Computed values

anatase hafnium dioxide (I41/amd, tetragonal), +1% biaxial strain parallel to (001) | r2SCAN | E_strained − E_unstrained 2.545 meV per atom | average in-plane stress (tensile positive) 3.097 GPa